Calculated properties

Task: estimate the optB86b-vdW result for niobium-site indium (site 1 of 2) in Nb₂W₃Si₃C₈ (P3m1, No. 156) (25% In-doped).
Answer: DOS within ~0.4 eV of E_F 0.424 states/eV per atom

Task: estimate the r²SCAN+SOC result for Hf substituting for Sc (site 1 of 3) in Sc3ZrGe2C2 (P3m1) (1 in 12).
Answer: DOS within ~0.4 eV of E_F 0.247 states/eV per atom

Task: estimate the GGA-PBEsol result for a neutral hafnium-on-gallium antisite defect in Hf₆RuGa₂ (P6̄2m, No. 189) (supercell of 27 atoms).
Answer: DOS within ~0.4 eV of E_F 0.929 states/eV per atom

Task: estimate the HSE03 result for nickel-site platinum (next to 7 Ni and 5 Ti) in Ti₂Ni₃ (Cmcm, No. 63) (16.7% Pt-doped).
Answer: DOS within ~0.4 eV of E_F 0.510 states/eV per atom